Calculated properties

borophosphosilicate glass with three B and two P to 14 Si (modelled as Si28B6P4O75), reaction B-O + HCl → B-Cl + H-O of one molecule with one B-O bond, at one 1.35 Å bond picked as typical, with the attacked B bonded to 3 O, and the leaving O to 1 B and 1 Si at an angle of 142° to the bond, before the molecule comes
functional: r²SCAN+rVV10
remark: the glass is a bond-switching model
Bader charge of the attacked B: 2.43 e
Bader charge of the leaving O: -1.62 e

Si-N bond scission by aqueous HF in Si(NHSiH3)(NH2)2-NH2 (a model cluster for Si3N4), 3 further explicit waters, etchant at 1 mol/L, associative path
functional: DLPNO-CCSD(T)/CBS//B3LYP-D4 plus ωB97M-V/SMD solvation
remark: this method missed its lab check; the change with temperature is unreliable; ωB97M-V's Si-N barriers are far below those from measured etch rates
log10 of the Eyring rate per bond in s⁻¹ (80 °C, 1 mol/L of etchant): 9.3